Computed values

With r²SCAN+rVV10, we obtain for AsFrHg (space group P63/mmc, #194) a σ_abs/V for a small spherical nanoparticle in water at λ = 400–700 nm of 9.7 μm²/μm³ and a σ_abs/V for a small spherical nanoparticle in water at λ = 700–1350 nm of 3.6 μm²/μm³.